Computed values

With Stillinger-Weber (force field), we obtain for tetragonal ordered CdS0.2Te0.8 (space group I-4, No. 82) a cell volume per atom of 32 Å³/atom. With r²SCAN, we obtain for trigonal AuAgF6 (space group P312, No. 149) a cell volume per atom of 15 Å³/atom. Calculations on Li2CdSnS3Se (space group Cm) with PBEsol+D3 yield a cell volume per atom of 22 Å³/atom. With PBEsol, we obtain for B20 RuGe (space group P213, No. 198) a cell volume per atom of 14 Å³/atom.